| crystal | space group | case | theory | remark | result |
|---|---|---|---|---|---|
| Li₂RaSiSe₄ | #121 | - | HISS | - | bulk modulus B0 38 GPa |
| Au₆Pd | #123 | - | PBEsol | - | near-Fermi-level density of states (DOS, window half-width ≈ 0.2 eV) 0.310 states/eV per atom; GH 36.08 GPa; Young's modulus E in the Hill approximation 100.4 GPa; C11 179.6 GPa; C12 146.1 GPa; C13 138.4 GPa |
| Pt₂CdCu | #99 | - | r2SCAN+rVV10 | - | near-Fermi-level density of states (DOS, window half-width ≈ 0.2 eV) 0.444 states/eV per atom; average band velocity magnitude at EF 7.368 10⁵ m/s |
| BaCaSe₂ | #194 | keeping the BaCaS₂ lattice | r2SCAN | without LO-TO splitting | highest Γ-point phonon frequency 274 cm-1 |